{"compound": "Zr5Ge3", "space_group": "P63/mcm", "system": "(0001) face", "method": "r²SCAN", "adsorption energy of whole H2O in r2SCAN [eV]": -0.93}
{"compound": "WC-type niobium mononitride", "space_group": "P-6m2", "system": "carbon interstitial", "method": "r²SCAN", "binding energy of one added C atom [eV]": -5.19, "volume that one added C atom takes up [Å³]": 12.5, "change of the cell's net moment with one C atom added [μB]": 0.00}
{"compound": "Pb15AuTe24", "space_group": "P1", "method": "r2SCAN+rVV10", "volume [Å³/atom]": 33.7}
{"compound": "InGaTe", "space_group": "P21/m", "method": "r²SCAN", "net magnetic moment [μB/atom]": 0.00}